Simulation summary

[ωB97M-V/C-PCM//B3LYP-D4] the aqueous cleavage of the Si-Si bond of SiF-Si at a corner of a ten-atom cage cut from silicon and capped with H, as on a (111) face (a cluster model of silicon) by NH2O⁻, 3 further explicit waters, etchant at 1 mol/L, associative path (remark: this method missed its lab check; the change with temperature is unreliable): decadic logarithm of the Eyring–Polanyi rate per bond in s⁻¹ at 80 °C with etchant at 1 mol dm⁻³ = 5.7
[r2SCAN-D4/SMD//B3LYP-D4] reaction of aqueous HF with Ga(OH)2(H2O)-OSn(OH)3 (a model cluster for oxides of In, Ga, Zn or Sn, including IGZO and ITO) that breaks the Ga-O bond, 3 further explicit waters, etchant at 1 mol/L, a path on which the metal first binds the new group (remark: this method missed its lab check; the change with temperature is unreliable; the metal has fewer neighbors than in many solids, so may react far more easily than its film; the metal may hold too few waters; ωB97M-V's barriers on metals are below measured ones; forms with a further bridge, which can be much lower, were left out): decadic logarithm of the Eyring–Polanyi rate per bond in s⁻¹ at 80 °C with etchant at 1 mol dm⁻³ = 8.0
[ωB97M-V/C-PCM//B3LYP-D4] the aqueous cleavage of the Si-O bond of SiF3-OAl(OH)3⁻ (a cluster model of a silicate of Al) by H3PO4, 3 further explicit waters, etchant at 1 mol/L, associative path (remark: this method missed its lab check; the change with temperature is unreliable; the metal has fewer neighbors than in many solids, so may react far more easily than its film; the metal may hold too few waters; forms with a further bridge, which can be much lower, were left out): decadic logarithm of the Eyring–Polanyi rate per bond in s⁻¹ at 80 °C with etchant at 1 mol dm⁻³ = 5.9, decadic logarithm of the Eyring–Polanyi rate per bond in s⁻¹ at 160 °C with etchant at 1 mol dm⁻³ = 5.8
[ωB97M-V/C-PCM//B3LYP-D4] the aqueous cleavage of the Zr-O bond of ZrF3-OZr(OH)3 (a cluster model of ZrO2) by acid hydrolysis with H3O⁺, 3 further explicit waters, etchant at 1 mol/L, hydrolysis (remark: this method missed its lab check; the change with temperature is unreliable; the metal has fewer neighbors than in many solids, so may react far more easily than its film; the metal may hold too few waters; ωB97M-V's barriers on metals are below measured ones; forms with a further bridge, which can be much lower, were left out): decadic logarithm of the Eyring–Polanyi rate per bond in s⁻¹ at 80 °C with etchant at 1 mol dm⁻³ = 3.1, decadic logarithm of the Eyring–Polanyi rate per bond in s⁻¹ at 160 °C with etchant at 1 mol dm⁻³ = 4.9
[LC-ωPBE-D3(BJ)/SMD//B3LYP-D4] breaking in water of the hafnium–oxygen bond of Hf(OH)3-OHf(OH)3, a cluster mimicking HfO2, by NH2OH binding through its own oxygen, 3 further explicit waters, etchant at 1 mol/L, a path on which the metal first binds the new group (remark: this method missed its lab check; the change with temperature is unreliable; the metal has fewer neighbors than in many solids, so may react far more easily than its film; the metal may hold too few waters; ωB97M-V's barriers on metals are below measured ones; forms with a further bridge, which can be much lower, were left out): decadic logarithm of the Eyring–Polanyi rate per bond in s⁻¹ at 80 °C with etchant at 1 mol dm⁻³ = 5.0
[DLPNO-CCSD(T)/CBS//B3LYP-D4 plus ωB97M-V/SMD solvation] aqueous Si–N bond breaking in Si(NH2)2(OH)–NH2 (model cluster for silicon nitride) by the HO2⁻ ion without breaking its O–O bond, 3 further explicit waters, etchant at 1 mol/L, associative path (remark: this method missed its lab check; the change with temperature is unreliable; ωB97M-V's Si-N barriers are far below those from measured etch rates): decadic logarithm of the Eyring–Polanyi rate per bond in s⁻¹ at 80 °C with etchant at 1 mol dm⁻³ = 5.4
[LC-ωPBE-D3(BJ)/SMD//B3LYP-D4] oxidation in aqueous solution of the Si-Si bond in Si(OH)2-Si on an edge of a ten-silicon-atom cage capped with H, mimicking a (100) face, by H2O2 together with F⁻ ions, 3 further explicit waters, etchant at 1 mol/L, its parts already together, multistep oxidation (remark: this method missed its lab check; the change with temperature is unreliable): log10 of the reaction rate per bond in 1/s from the Eyring equation at 80 °C with the preassociated etchant complex at 1 M = -4.2
[r2SCAN-D4/SMD//B3LYP-D4] aqueous cleavage of the Sn-O bond of Sn(OH)3-OGa(OH)2(H2O) (a cluster model of an oxide of In, Ga, Zn or Sn, such as IGZO or ITO) by HCl, 3 further explicit waters, etchant at 1 mol/L, its parts already together, a path on which the metal first binds the new group (remark: this method missed its lab check; the change with temperature is unreliable; the metal has fewer neighbors than in many solids, so may react far more easily than its film; the metal may hold too few waters; ωB97M-V's barriers on metals are below measured ones; forms with a further bridge, which can be much lower, were left out): log10 of the reaction rate per bond in 1/s from the Eyring equation at 80 °C with the preassociated etchant complex at 1 M = 5.2
[ωB97M-V/C-PCM//B3LYP-D4] the aqueous cleavage of the Sn-O bond of Sn(CH3)(OH)2-OSn(OH)2CH3 (a cluster model of a tin-oxo resist) by NH3, 3 further explicit waters, etchant at 1 mol/L, a path on which the metal first binds the new group (remark: this method missed its lab check; the change with temperature is unreliable; the metal has fewer neighbors than in many solids, so may react far more easily than its film; the metal may hold too few waters; ωB97M-V's barriers on metals are below measured ones; forms with a further bridge, which can be much lower, were left out): decadic logarithm of the Eyring–Polanyi rate per bond in s⁻¹ at 80 °C with etchant at 1 mol dm⁻³ = 8.8
[PBE0-D3(BJ)/SMD//B3LYP-D4] the aqueous cleavage of the Si-Si bond of SiH(OSiH3)2-SiH3 (a cluster model of silicon's native oxide) by NH2O⁻, 3 further explicit waters, etchant at 1 mol/L, associative path (remark: this method missed its lab check; the change with temperature is unreliable): decadic logarithm of the Eyring–Polanyi rate per bond in s⁻¹ at 80 °C with etchant at 1 mol dm⁻³ = 6.4
[ωB97M-V/C-PCM//B3LYP-D4] aqueous-phase scission of the silicon–oxygen bond in SiF3-OSiH3 (a molecular model for SiO2) by the HF2⁻ ion, no further explicit waters, etchant at 1 mol/L, associative path (remark: this method missed its lab check; the change with temperature is unreliable; with so few waters the barrier may be far off): decadic logarithm of the Eyring–Polanyi rate per bond in s⁻¹ at 80 °C with etchant at 1 mol dm⁻³ = 3.5